zinc-blende boron nitride, S-C pair (SN–CN), charge 0, atom: S with 4 B at 1.78 to 1.79 Å, part of the defect by HSE06 ΔSCF on r²SCAN geometries (remark: such values missed their lab check, which had only other elements) -> S 2p core-level binding energy shift relative to substitutional S on the N site in charge state +1 -0.84 eV
monoclinic hafnium oxide (P21/c), S-Al pair (SO–AlHf), charge -1, on the O site with 4 Hf at 2.14 to 2.25 Å, atom: S with 1 Al at 2.24 Å, 3 Hf at 2.48 to 2.54 Å and 5 O at 2.72 to 2.85 Å, part of the defect by r²SCAN ΔSCF (remark: such values missed their lab check, which had only other elements) -> S 2p core-level binding energy shift relative to substitutional S on the O site in charge state 0 0.12 eV, initial-state term of ΔEB(S 2p) (reference: S on the O site, defect charge 0) 0.02 eV, core-hole screening contribution to the S 2p binding-energy shift with respect to substitutional S_O with charge 0 0.10 eV
amorphous Al2O3 on single-layer MoS2, S atom (bonded to 3 Mo at 2.36 to 2.37 Å; 3.2 Å from the defect's centre; 1.4 Å into the monolayer MoS2 from the other interface) at an S vacancy (charge -2; spin moment 2 μB; 1.6 Å into the monolayer MoS2 from the interface) in a stack by HSE06 ΔSCF on HSE06+D3(BJ) geometries (remark: atoms' shifts narrowly missed their lab check; one small model of the interface; the mean of any spin-split line) -> S 2p BE shift with respect to the mean line of pristine 1L MoS2 -1.04 eV
cubic diamond (carbon), S-Be pair (SC–BeC), charge 0, atom: S with 3 C at 1.70 to 1.71 Å and 1 Be at 1.76 Å, part of the defect by HSE06 ΔSCF on r²SCAN geometries (remark: such values missed their lab check, which had only other elements; one k-point can split like atoms by about 0.3 eV) -> S 2p core-level binding energy shift relative to substitutional S on the C site in charge state +2 -3.71 eV